First-principles data

Compound; Symmetry; Theory; Fraction of the phonon thermal conductivity carried by interband tunneling at 300 K (r2SCAN BTE) [%]; Average phonon linewidth-to-frequency ratio at 300 K from the Boltzmann transport equation with r2SCAN [%]
copper mercury indium telluride CuHgInTe3; No. 8; Boltzmann equation in r2SCAN; 3.78; 3.48